| compound | space group | system | functional | integrated spin density summed over all Al sites [electrons] | integrated spin density summed over all O sites [electrons] | integrated spin density summed over all Si sites [electrons] | integrated spin density summed over all Zr sites [electrons] |
|---|---|---|---|---|---|---|---|
| ZrSiO4 | I41/amd | Al on Si's site next to a vacancy of O, charge 0, spin 1/2, about Cs symmetry | PBEsol on HSE06 geometries | 0.37 | 0.31 | 0.01 | 0.31 |